Calculated properties

According to harmonic transition-state theory on r²SCAN+rVV10//rev-vdW-DF2, the H-transfer step from adsorbed CH3CH2CHC to the Ru(0001) surface, CH3CH2CHC* → CH3CHCHC* + H* (remark: the same calculation in rev-vdW-DF2 missed its lab check on barriers) has a 200 °C forward rate constant, log10(k/s⁻¹) of 6.5, a 300 °C forward rate constant, log10(k/s⁻¹) of 7.7, a 400 °C forward rate constant, log10(k/s⁻¹) of 8.5 and a lg(k_rev/s⁻¹) at 300 °C, site-normalised, unit coverages of 4.1.
At the harmonic transition-state theory on r²SCAN+rVV10//rev-vdW-DF2 level, the H-transfer step from adsorbed CH2CN to the Mo(110) surface, CH2CN* → CHCN* + H* (remark: the same calculation in rev-vdW-DF2 missed its lab check on barriers) shows a 200 °C forward rate constant, log10(k/s⁻¹) of 7.5, a 300 °C forward rate constant, log10(k/s⁻¹) of 8.5, a 400 °C forward rate constant, log10(k/s⁻¹) of 9.2 and a lg(k_rev/s⁻¹) at 300 °C, site-normalised, unit coverages of 4.2.